DFT results

DFT-r2SCAN predicts that Mg$_{6}$V$_{11}$TcO$_{36}$ (space group Cm, monoclinic) has a crystallographic density D$_{x}$ of 3.79 g/cm³, an energy relative to competing phases of 32 meV/atom and a cohesive energy of 5.74 eV atom⁻¹. DFT-r2SCAN predicts that K$_{2}$TaNbO$_{6}$ (space group Amm2, orthorhombic) has a crystallographic density D$_{x}$ of 5.79 g/cm³, an energy relative to competing phases of 2 meV/atom and a cohesive energy of 6.16 eV atom⁻¹. Measurements on FeAl (Pm-3m) find a density of 5.6 g/cm³. DFT-r2SCAN predicts that FeAl (space group P4/mmm, tetragonal) has a crystallographic density D$_{x}$ of 5.46 g/cm³, an energy relative to competing phases of 47 meV/atom, a cohesive energy of 4.33 eV atom⁻¹ and a DOS(E$_{F}$) of 0.50 per eV per atom. DFT-r2SCAN gives HfZr$_{3}$Sn$_{4}$O$_{12}$ (space group Pc, monoclinic) a crystallographic density D$_{x}$ of 6.21 g/cm³, an energy relative to competing phases of 38 meV/atom and a cohesive energy of 6.30 eV atom⁻¹. DFT-r2SCAN gives CoNi2OsRh2Pt4 (space group P4mm) a crystallographic density D$_{x}$ of 16.53 g/cm³, a cohesive energy of 5.68 eV atom⁻¹ and a DOS(E$_{F}$) of 0.853 per eV per atom. r2SCAN+rVV10 predicts that Ge$_{5}$Se$_{6}$ (space group C2/m, monoclinic) has a crystallographic density D$_{x}$ of 5.67 g/cm³, an energy relative to competing phases of 88 meV/atom, a cohesive energy of 3.49 eV atom⁻¹ and a DOS(E$_{F}$) of 0.36 per eV per atom. DFT-r2SCAN gives Cs$_{18}$O$_{5}$Te$_{3}$ (space group P2$_{1}$/m, monoclinic) a crystallographic density D$_{x}$ of 3.48 g/cm³, an energy relative to competing phases of 20 meV/atom, a cohesive energy of 2.37 eV atom⁻¹ and a DOS(E$_{F}$) of 0.17 per eV per atom. When InSbO4 (tetragonal, P42/mnm) is measured, the density is 6.89 g/cm³ (calculated from lattice parameters). DFT-r2SCAN gives InSbO$_{4}$ (space group I4$_{1}$md, tetragonal) a crystallographic density D$_{x}$ of 6.77 g/cm³, an energy relative to competing phases of 38 meV/atom and a cohesive energy of 4.37 eV atom⁻¹.